First-principles data

Nb5 Ta2 [No. 139]
functional: r2SCAN+rVV10, with faces that a learned potential relaxed and DFT didn't
E$_f$ (5 nm NP, from slabs relaxed by MLIP, not DFT): 0.370 eV atom⁻¹